the transition state for conversion of Ru(OH)F4 and H2O into Ru(OH)2F3 and HF by homogeneous vapor-phase protonolysis (spin quartet) was studied in ωB97X-D3(BJ), where its d(Ru–F) of the breaking bond equals 2.14 angstrom, its bond order (Mayer) of the Ru–F bond undergoing cleavage equals 0.38, its d(H–O) of the breaking bond equals 1.38 angstrom, its bond order (Mayer) of the H–O bond undergoing cleavage equals 0.30, its interatomic distance R(Ru-O) of the incipient bond equals 1.97 angstrom and its Mayer's bond order for the nascent ruthenium-oxygen bond equals 0.77.